Computed values

Sc<sub>2</sub>GaN<sub>3</sub> (No. 156), neutral Va<sub>Sc</sub> (site 3 of 4), 36-atom supercell; r2SCAN+rVV10; total spin moment m<sub>s</sub> of the cell: 3 Bohr magnetons; largest local magnetic moment (spin contribution): 0.624 Bohr magnetons
BeLiAs (100) (No. 129), 11.2 Å thin film; DFT-PBEsol; ionization potential: 4.16 eV